* amorphous Al₂O₃ film with Mo(110) top and bottom electrodes and 6.2 × 10¹⁴ cm⁻² of extra oxygen, Mo atom (bonded to 1 O at 2.21 Å, 9 Mo at 2.59 to 3.25 Å and 1 Al at 2.75 Å; bonded to the added Al; in the electrode's outer plane) at Al on Mo's site (1.0 Å outside the electrode's outer plane) in a stack: r2SCAN ΔSCF (remark: atoms' shifts narrowly missed their lab check; one small model of the interface; the stack has a lower, rebuilt form) Mo 3d core-level shift (CLS) referenced to the same atom in the defect-free cell -0.27 eV
* amorphous Al2O3 on monolayer MoS2, Mo atom (bonded to 5 S at 2.37 to 2.39 Å; 2.4 Å from the defect's centre; 2.9 Å into the monolayer MoS2 from the other interface) at an S vacancy (charge -2; spin moment 2 μB; 1.6 Å into the monolayer MoS2 from the interface) in a stack: PBEsol ΔSCF on HSE06+D3(BJ) geometries (remark: atoms' shifts narrowly missed their lab check; one small model of the interface; the mean of any spin-split line) Mo 3d core-level shift (CLS) referenced to the same atom in the defect-free cell -1.51 eV